According to learned potential, on a structure that it relaxed and DFT didn't, the Ti$_3$Ta$_{18}$Nb$_3$Hg$_5$Cd (001) surface [Cm] has an OH adsorption energy from a machine learning potential (structure relaxed with that potential, not DFT) of 0.51 eV.

According to learned potential, on a structure that it relaxed and DFT didn't, the (101) surface of Zn2RhO4 [Imma] (slab: large) has an OH adsorption energy from a machine learning potential (structure relaxed with that potential, not DFT) of 0.32 eV, an OOH adsorption energy from a machine learning potential (structure relaxed with that potential, not DFT) of 3.66 eV and an E$_{ads}$(OH) − E$_{ads}$(OOH) (MLIP energies, MLIP-relaxed geometry, no DFT relaxation) of -3.35 eV.